* single Zr atom on unsupported 1H-phase WS2 monolayer with one substitutional O at an upper-face S site, at the top of the penetration barrier: r2SCAN+rVV10 height relative to the layer mid-plane (negative below) -0.76 Å, Bader effective charge of Zr, positive for electron loss 1.76 e, μ_Zr (Hirshfeld) 0.00 Bohr magnetons, total spin magnetic moment 0.0 Bohr magnetons, shortest Zr-O distance 2.04 Å, shortest Zr-S distance 2.36 Å
* single Zr atom on unsupported 1H-phase MoSe2 monolayer with one substitutional O at an upper-face Se site, at the top of the penetration barrier: r2SCAN+rVV10 (remark: the top is a crossing of two electronic states; the highest hop lies on one face, not in the crossing) height relative to the layer mid-plane (negative below) -3.22 Å, Bader effective charge of Zr, positive for electron loss 1.25 e, μ_Zr (Hirshfeld) 1.43 Bohr magnetons, total spin magnetic moment 2 Bohr magnetons, shortest Zr-Se distance 2.52 Å, shortest Zr-Mo distance 3.26 Å